First-principles data

r2SCAN ΔSCF on r2SCAN+rVV10 geometries predicts that a surface Co atom (bonded to 9 Co, and to C of the adsorbate; 0.1 Å above the adsorbate-free surface's top heavy atom; one of 2 alike) beside reacted AlEt3 (split into C4H10Al (on Co) and C2H5 (on Co)) on bare Co(0001) surface (coverage 1.19 per nm²) (remark: its lab check passed, but had no case like this; other products may be lower; about the mean of a spin-split line) has a Co 2p3/2 binding energy shift relative to the substrate peak of -0.03 eV, a ΔBE_initial(Co 2p3/2) vs. substrate peak of -0.07 eV and a final-state relaxation term in BE(Co 2p3/2) − BE(substrate Co 2p3/2) of 0.04 eV.